Calculated properties

DFT (r2SCAN) predicts that a neutral P interstitial in Ba4P2S (I41/amd) (28-atom cell) has a largest host-atom relaxation distance of 1.016 Å.

SevenNet-0 (machine-learned potential) gives tetragonal Ce₄Te₃SeF₄ (I4mm, no. 107) an arithmetic mean of the Voigt and Reuss shear moduli of 22.05 GPa, a VRH Young's modulus of 58.43 GPa, an ω_max(Γ) of the simulation cell of 236.1 cm^-1, a ΔH_mix relative to CeTeF (P4/nmm) and CeSeF (P4/nmm) of 22.90 meV per atom, a Poisson's ratio from the Hill-averaged bulk and shear moduli of 0.325 and an aggregate compressional wave velocity VP of 3.551 km/s.

BEEF-vdW gives cubic Ta₃Mn (Pm-3n, no. 223) a mean density of states in a window of roughly ±0.4 eV centred on EF of 1.084 states/eV per atom.

DFT-PBEsol gives CaCu2As2 (P4/nmm) a mean atomic volume of 17.2 Å³ per atom.

DFT (LDA) predicts that tetragonal ordered Ga₀.₄Al₀.₆N (I4/mmm, no. 139) has a mean atomic volume of 8.6 Å³ per atom.

DFT (r2SCAN) gives a (11-20) film of CuCoS₂ (about 12 Å thick, orientation given in the ordered crystal's axes, with zinc in place of the outermost cobalt) an electron work function of 5.55 eV.

r2SCAN+D3(BJ) gives Br_Se in orthorhombic MoSSe (Pnnm, no. 58) (substituted fraction x = 1/8) a lattice constant a of 5.588 Å, a unit-cell edge length b of 12.76 Å, a lattice parameter c of 3.239 Å, an average distance from the dopant site to its 3 nearest neighbors of 2.654 Å and a lattice volume change on a per-atom basis of 0.232 %.

DFT-PBEsol gives Mn_Ru (next to 4 Mo, 4 Ni and 4 Ru) in orthorhombic MoRu₄Ni₃ (Pmm2, no. 25) (substituted fraction x = 1/16) a mean density of states in a window of roughly ±0.4 eV centred on EF of 1.177 states/eV per atom, a spin polarization ratio near the Fermi energy of 1.16 %, a total spin magnetic moment of the cell of 0.957 μ_B and a maximum spin magnetic moment on a single atom of 1.262 μ_B.

DFT (r2SCAN) gives trigonal Ca₂PdPtO₆ (P312, no. 149) (remark: doubtful) a reciprocal of the direction-averaged inverse hole effective mass of 2.853 m0.

SOGGA predicts that monoclinic LaScZn₈Ga₄ (C2/m, no. 12) (remark: doubtful: it includes the strain energy of another functional's geometry) has an E_f of -0.27 eV atom⁻¹.

DFT-PBEsol gives Pt2AuTe3 (P-3m1) a C33 of 101.2 GPa, a C44 of 25.16 GPa, a Poisson's ratio from the Hill-averaged bulk and shear moduli of 0.362, an aggregate compressional wave velocity VP of 3.085 km/s, a transverse sound velocity vt of the polycrystalline aggregate of 1.433 km/s and a Debye temperature (elastic) of 169.7 K.

r2SCAN+SOC predicts that the (010) surface of ScAsTe (Pnma) (9.7 Å film) (remark: doubtful: it includes the strain energy of another functional's geometry) has a γ_surf of 0.95 J m-2.